initially bare TiN(100), then modified (N replaced by O: 1.4 per nm²), recoil ejection of TiO from the surface, kick along the outward normal to the group TiO as a whole with ligands that it shared with its neighbours, which has 4 Ti-N and 4 O-Ti bonds to the surface and whose Ti lies 0.20 Å below the highest atom, 0.71 nm² cell at 0 K, one trajectory after a recoil of 11.17 eV by r2SCAN molecular dynamics -> TiO restoring force (t = 109.96 fs) 0.69 eV/Å, TiO restoring force (t = 139.62 fs) 0.26 eV/Å